Computed values

compound	theory	electron barrier [eV]	hole barrier [eV]
HfSi–Ge (110) interface	r2SCAN with HSE06 band edges	0.58	0.07